At the r2SCAN meta-GGA level, the L12 Fe3Al (110) surface in #221 shows a surface energy of 2.4 J/m2. According to r2SCAN meta-GGA, the (100) surface of V2Os2H3 in Pbam has a surface energy of 2.3 J/m2. At the r2SCAN meta-GGA level, the monoclinic HfO2 (11-1) surface shows a surface energy of 1.3 J/m2. At the r2SCAN meta-GGA level, the ZrTi2Cr3Ge3 (102) surface in #38 shows a surface energy of 1.8 J/m2. At the r2SCAN meta-GGA level, the ZnGaAlAs2Se (010) surface in #31 shows a surface energy of 0.4 J/m2. At the r2SCAN meta-GGA level, the (20-1) surface of Ba3Sn4Ge2 in C2/m shows a surface energy of 0.5 J/m2. In experiments on ZrO2 (tetragonal, P42/nmc), the mean surface energy is 0.9 J/m² (nanostructure, surface enthalpy, nanocrystalline samples, area from XRD crystallite size, oxide melt solution calorimetry). At the r2SCAN meta-GGA level, the t-ZrO2 (102) surface shows a surface energy of 1.4 J/m2. At the r2SCAN meta-GGA level, the Cu2Mn3Se4 (211) surface in #215 shows a surface energy of 0.5 J/m2. At the r2SCAN meta-GGA level, the TiMnH (11-23) surface in #146 shows a surface energy of 1.6 J/m2. At the r2SCAN meta-GGA level, the Li3La2V4O12 (021) surface in #65 shows a surface energy of 1.0 J/m2. According to r2SCAN meta-GGA, the (114) surface of SrCoP in I41md has a surface energy of 0.8 J/m2. According to r2SCAN meta-GGA, the (100) surface of TiRe in Pm-3m has a surface energy of 3.0 J/m2. According to r2SCAN meta-GGA, the Tm3B49C7 (11-2) surface in #1 has a surface energy of 2.6 J/m2. According to r2SCAN meta-GGA, the (110) surface of Hf3VPd4Sn4 in P-43m has a surface energy of 1.6 J/m2. According to r2SCAN+rVV10, the (110) surface of AgMn2InTe4 in I-42m has a surface energy of 0.5 J/m2. At the r2SCAN meta-GGA level, the TaCo6Zn (111) surface in #225 shows a surface energy of 2.1 J/m2.